According to RPBE, O diffusion along the coincidence interface of Rh(111) with Al-terminated α-Al2O3(0001) (commensurate 3:1 interface supercell, rotated 30°, Al2O3 strained -2.2%/-2.2%) (remark: the same calculation in r2SCAN missed its lab check; an idealized interface; a lower path may exist; the cell's two interfaces act on each other across the thin layer) has an interstitial O migration energy along [-101] of 1.16 eV and an interstitial O migration energy along [1-21] of 1.16 eV.

According to r2SCAN meta-GGA, oxygen diffusion in bulk body-centered cubic molybdenum (remark: this method missed its lab check; the saddle lies below the minimum in this method, so it's no true barrier) has a migration barrier of the interstitial O of -0.02 eV.

At the DFT (PBEsol) level, bulk diffusion of O in fcc Rh (remark: the same calculation in r2SCAN missed its lab check) shows a migration barrier of the interstitial O of 1.48 eV.